Simulation summary

- 4H-SiC in P6₃mc, F atom occupying a C lattice site complexed with a Ti atom occupying a Si lattice site (F_C–Ti_Si), 4H polytype, charge -1, on the C site with 4 Si at 1.89 Å and the Si site with 4 C at 1.89 to 1.90 Å: DFT (r2SCAN) (remark: such values missed their lab check) carbon 1s initial-state chemical shift in binding energy, referenced to the perfect lattice and averaged over the 2 atoms in the lower-valued of 2 distinct sets lying 3.6 Å from the centre of the defect -0.64 eV, C 1s BE shift vs. defect-free bulk in the initial-state approximation (single atom 3.6 Å from the defect centre, higher-valued of 2 environments at this distance) -0.24 eV